formula; case; functional; remark; result
gaseous GeMe3(NH2); name: aminotrimethylgermane; ωB97X-D3(BJ); -; "shortest Ge-C distance (center to ligand) 1.947 Å; longest Ge-C distance (center to ligand) 1.957 Å; Ge-N distance 1.853 Å; smallest C-Ge-C angle 110 degrees; largest C-Ge-C angle 112 degrees; smallest C-Ge-N angle 106 degrees"
bare (001) surface of C54-TiSi₂; "C atom (in CO; bonded to O, and to Ti of the surface) of reacted CoCp(CO)2 (split into C5H5Co (on Si and Ti), CO (on Ti) and CO (on Si and Ti)), coverage 0.64 per nm²"; PBEsol ΔSCF on r2SCAN+rVV10 geometries; "its lab check passed, but had no case like this; the thin slab distorts; the surface is metastable, as it has a lower form; other products may be lower"; core-level C 1s binding energy (from the Fermi level, calibrated to one measured line) 285.46 eV
the Σ27 (552)[1-10] symmetric tilt grain boundary in bcc Ta; -; RPBE; "not checked against measurements; may depend on the cell's size"; work of separation 3.71 J/m²
gas-phase reaction Ru(EtCp)2 + H2 → Ru(EtCp)H + EtCpH; -; r2SCAN-D4//PBE0-D3(BJ); "not checked against measurements; the saddle lies below the separated products; oxidative addition wasn't searched"; activation enthalpy at 298 K (one step, from separated reactants) 258.4 kJ/mol
aqueous cleavage of the Si-O bond of Si(OH)-O at a bridgehead of the cage Si(OSiH2O)3SiH (a cluster model of SiO2) by HF2⁻; 3 further explicit waters, etchant at 1 mol/L, associative path; ωB97M-V/SMD//B3LYP-D4; this method missed its lab check; "Gibbs energy barrier at 25 °C (largest rise from the reactants or any minimum reached first) 41.2 kJ/mol; log10 of the Eyring rate per bond in s⁻¹ (25 °C, 1 mol/L of etchant) 5.6; log10 of the second-order Eyring rate constant per bond in L mol⁻¹ s⁻¹ (25 °C, dilute limit) 5.6"
3 O atoms per nm² between two MnP-type PtSi(010) crystals; listed from the bottom up, close-packed rows parallel; RPBE; "the same calculation in r2SCAN missed its lab check; an idealized interface; the parted faces rebuild; a lower structure may exist"; work of separation (at the weakest cut) 1.78 J/m²
NH₃* → NH₂* + H* on Ru(0001) already carrying 9.8 × 10¹⁴ CH/cm²; 1.02 nm² cell; rev-vdW-DF2; "this method missed its lab check on clean surfaces' barriers; the barrier may be too high, as the path starts above the reactants' lowest state"; "activation barrier from the adsorbed reactant 1.25 eV; reverse activation barrier from the separately adsorbed products 1.35 eV; energy of the transition state less that on the clean surface, both relative to the gas 0.16 eV"
Ge(100) slab with HF uptake of 3.1 molecules per square nanometre, built from the bare p(2×2) surface with buckled dimers; removal of one surface atom as GeF2(g), 1.28 nm² cell; rev-vdW-DF2//r2SCAN+rVV10; "not checked against measurements; an upper bound"; removal energy (at the easiest site found, with any ligands taken from the surface) 2.51 eV